Task: estimate the r2SCAN+rVV10 result for monoclinic Y4PtTe2Se [P2/m, no. 10].
Answer: number of electrons in occupied 5p states per Te atom 4.6, Te 5p-band center vs. E_F (occupied states) -3.89 eV, number of electrons in occupied 4p states per Se atom 4.6 and Se 4p-band center vs. E_F (occupied states) -4.82 eV

Q: What does r2SCAN give for tetragonal CePu4Co3 [P4/mbm, no. 127]?
A: The intraband plasma frequency is 1.47 eV, the root-mean-square Fermi velocity is 1.23 ×10⁵ m/s, the interconnect figure of merit ρλ is 31.7 ×10⁻¹⁶ Ω m², the minimum plasma energy ħω_p is 1.42 eV, the max. plasma freq. is 1.55 eV and the ρ × λ (best axis) is 31.4 ×10⁻¹⁶ Ω m².

Q: What does r2SCAN give for tetragonal Sc2ZrRh3 [P4/mmm, no. 123]?
A: The reflectivity (450 nm) is 32 %, the reflectivity (550 nm) is 42 %, the reflectivity (633 nm) is 52 % and the reflectivity (650 nm) is 53 %.

Task: estimate the r2SCAN+rVV10 result for monoclinic C14H16CdI2N4O2 [C2/c, no. 15].
Answer: mean Bader charge on nitrogen atoms -1.34 e, mean Bader charge on hydrogen atoms 0.13 e, mean Bader charge on cadmium atoms 0.97 e, mean Bader charge on carbon atoms 0.42 e, mean Bader charge on oxygen atoms -1.24 e and mean Bader charge on iodine atoms -0.53 e

Q: What does r2SCAN give for tetragonal BaFe8As4 [I4/m, no. 87]?
A: The partial DOS of Ba 5d states at E_F per eV and Ba atom is 0.25, the partial DOS of Fe 3d states at E_F per eV and Fe atom is 0.46, the partial DOS of As 4s states at E_F per eV and As atom is 0.015 and the partial DOS of As 4p states at E_F per eV and As atom is 0.31.

Task: estimate the r2SCAN+U+rVV10 result for triclinic TlMoH2Cl8 [P-1, no. 2].
Answer: magnetization M 0.1 μ_B/atom

Q: What does r2SCAN give for monoclinic CsNp(SO4)2 [P2_1/c, no. 14]?
A: The hole effective mass at 26 degrees from the direction perpendicular to the bc plane is 21 m0.

Task: estimate the r2SCAN result for tetragonal Ti2Cu [I4/mmm, no. 139].
Answer: interband ε_2 at 3 eV 11 and interband ε_2 at 5 eV 7.0